Calculated properties

- tetragonal Li₂B₄O₇ (space group I4₁cd): DFT-r2SCAN strongest infrared line between 770 and 1250 cm⁻¹ 977 cm⁻¹, share of the strongest infrared line between 770 and 1250 cm⁻¹ in the strength of all 14 %, strength of the strongest infrared line between 770 and 1250 cm⁻¹ 1523 km/mol per formula unit, strength per volume of all the infrared lines between 770 and 1250 cm⁻¹ 44.75 km/mol per Å³
- thortveitite-type Sc₂Ge₂O₇ (space group C2/m): DFT-r2SCAN strongest infrared line between 770 and 1250 cm⁻¹ 1032 cm⁻¹, share of the strongest infrared line between 770 and 1250 cm⁻¹ in the strength of all 7 %, strength of the strongest infrared line between 770 and 1250 cm⁻¹ 692 km/mol per formula unit, strength per volume of all the infrared lines between 770 and 1250 cm⁻¹ 5.05 km/mol per Å³
- orthorhombic LiBO₂ (space group Pna2₁): DFT-r2SCAN strongest infrared line between 770 and 1250 cm⁻¹ 878 cm⁻¹, share of the strongest infrared line between 770 and 1250 cm⁻¹ in the strength of all 20 %, strength of the strongest infrared line between 770 and 1250 cm⁻¹ 667 km/mol per formula unit, strength per volume of all the infrared lines between 770 and 1250 cm⁻¹ 84.23 km/mol per Å³
- monoclinic HfSi₁₇N₂₄ (space group Pm): DFT-r2SCAN strongest infrared line between 770 and 1250 cm⁻¹ 869 cm⁻¹, share of the strongest infrared line between 770 and 1250 cm⁻¹ in the strength of all 16 %, strength of the strongest infrared line between 770 and 1250 cm⁻¹ 8820 km/mol per formula unit, strength per volume of all the infrared lines between 770 and 1250 cm⁻¹ 108.51 km/mol per Å³